| formula | symmetry | system | theory | remark | result |
|---|---|---|---|---|---|
| LiCaP | P31m | In substituting for Li, 1 in 9 | mBJ | - | calculated widest gap near the Fermi level 0.892 eV; calculated gap between filled and empty levels 0.892 eV |
| hafnium zirconium oxide (HfZrO4) | P21/m, #11 | (001) facet, 14.3 Å slab | RPBE | doubtful: it includes the strain energy of another functional's geometry | surface energy 0.73 J/m² |